DFT results

SrTeSe2 (space group #36) / r2SCAN+rVV10 / energy offset between the first and second valence bands 0.67 eV
manganese iridium silicide MnIrSi (space group #62) / r²SCAN / 3d orbital population per Mn atom (occupied states) 5.6 / occupied Mn 3d band centre relative to EF -3.29 eV / 5d orbital population per Ir atom (occupied states) 8.2 / occupied Ir 5d band centre relative to EF -3.88 eV / 3p orbital population per Si atom (occupied states) 3.1 / occupied Si 3p band centre relative to EF -4.81 eV